Computed values

compound, symmetry, system, observed, theory, remark, result
Zn2Pt2Ti, C2/m, -, -, PBEsol, -, lowest optical phonon at the zone centre (negative if imaginary) 106.0 cm⁻¹
AlSb, F-43m, "V substituting for Al, 1 in 16", "undoped AlSb (zincblende, F-43m): band gap = 1.63 eV", HSE06, -, calculated widest gap near the Fermi level 1.386 eV; calculated gap between filled and empty levels 1.386 eV; net spin moment of the cell 2 μB; largest spin moment on one atom 2.250 μB
Ti2CoNi3Al10, Amm2, -, -, HSE06, -, formation energy -0.56 eV per atom
NaPSe3, C2/m, "(010) surface, 11.5 Å film", -, GAM, doubtful: it includes the strain energy of another functional's geometry, surface energy 0.17 J/m²
Al2In2CaSrTeSe7, P1, -, -, r2SCAN, -, electron effective mass 0.27 electron masses
HfLa4As5 (100) surface, I4, slab thickness = 18.8 Å, -, PBEsol, -, work function 3.32 eV
SnHfS3Te, P3m1, "Cl on the S site (site 1 of 3), 1-in-12 replacement", -, r2SCAN+rVV10, -, substitution energy 0.22 eV
Tl2SeBr6, I4/m, -, -, HSE06, -, lattice constant a 7.403 Å; lattice constant c 10.85 Å; density 5.403 g/cm³; mean distance to the nearest neighbour 2.777 Å; shortest distance between two atoms 2.565 Å
In2Ba4Te3Se5, P1, -, -, AM05, -, density of states within about 0.4 eV of the Fermi level 0.081 states/eV per atom
AlGaBaSe4, P4/nbm, -, -, PBEsol, -, volume 28.0 Å³ per atom
AlZnZr2, I4/mmm, "Pb on the Al site, 1-in-8 replacement", -, r2SCAN+rVV10, -, substitution energy 0.46 eV
Ni3Fe2Mn (100) surface, C2/m, slab thickness = 3.7 Å, -, PBEsol+DMFT, -, largest lasting moment of a d shell in the paramagnet 3.601 μB; largest instantaneous moment of a d shell 3.741 μB
rutile SnO2, P42/mnm, "Au substituting for Sn, 25% Au", -, vdW-DF3-opt2, -, calculated gap between filled and empty levels 0.000 eV
AlCr, Fd-3m, -, -, PBEsol, -, largest spin moment on one atom 1.331 μB
Bi2FeMgO6, R3, "Ca on the Mg site, 1-in-4 replacement", -, PBEsol, -, substitution energy 0.70 eV
Ba2CuGe2O7, P-421m, -, -, HSE06, -, largest spin moment on one atom 0.770 μB